Computed values

rutile (TiO2), point defect v_O, charge +1, spin 1/2, about Cs symmetry, nucleus: Ti with 6 O at 1.99 to 2.05 Å, with the most spin | DD-PBE0 on HSE06 geometries (remark: hardly checked against measurements for such a metal; the defect's images may have set the spin's place; its structure isn't quite that of the measured centre; the orbital term is left out, and may be large) | dipolar hyperfine constant T for ⁴⁷Ti (A∥ = a_iso + 2T): 10.5 MHz
m-ZrO2, point defect Ti_Zr, charge +1, spin 1/2, about C1 symmetry, nucleus: Ti with 7 O at 1.86 to 2.29 Å, part of the defect, 2.07 Å from the atom with the most spin | r2SCAN on HSE06 geometries (remark: transition-metal guests' couplings missed their lab check; a lower, rearranged state exists; the orbital term is left out, and may be large; in a test radical the isotropic part was over 25% off the all-electron value) | dipolar hyperfine constant T for ⁴⁷Ti (A∥ = a_iso + 2T): -0.25 MHz
β-Si3N4, point defect Ti_i, charge +1, spin 3/2, about S6 symmetry, nucleus: Ti with 6 N at 2.43 Å, part of the defect and with the most spin | PBEsol on HSE06 geometries (remark: transition-metal guests' couplings missed their lab check; the orbital term is left out, and may be large) | dipolar hyperfine constant T for ⁴⁷Ti (A∥ = a_iso + 2T): -1.78 MHz
monoclinic HfO2, (H_i–Ti_Hf) defect complex, charge 0, spin 1/2, about C1 symmetry, nucleus: Ti with 7 O at 2.08 to 2.20 Å and 1 H at 2.20 Å, part of the defect and with the most spin | DD-PBE0 on HSE06 geometries (remark: transition-metal guests' couplings missed their lab check; the orbital term is left out, and may be large) | dipolar hyperfine constant T for ⁴⁷Ti (A∥ = a_iso + 2T): 17.6 MHz
wurtzite GaN in P63mc, interstitial Ti, charge +1, spin 3/2, about C3v symmetry, nucleus: Ti with 6 N at 2.18 to 2.38 Å and 6 Ga at 2.34 to 2.56 Å, part of the defect and with the most spin | PBEsol on HSE06 geometries (remark: transition-metal guests' couplings missed their lab check; the ground state is unsure; the orbital term is left out, and may be large) | dipolar hyperfine constant T for ⁴⁷Ti (A∥ = a_iso + 2T): 0.28 MHz
4H-SiC, point defect Ti_i, 4H polytype, charge +3, spin 1/2, about Cs symmetry, nucleus: Ti with 6 C at 1.96 to 2.42 Å and 6 Si at 2.23 to 2.54 Å, part of the defect and with the most spin | DD-PBE0 on HSE06 geometries (remark: transition-metal guests' couplings missed their lab check; the orbital term is left out, and may be large) | dipolar hyperfine constant T for ⁴⁷Ti (A∥ = a_iso + 2T): 9.39 MHz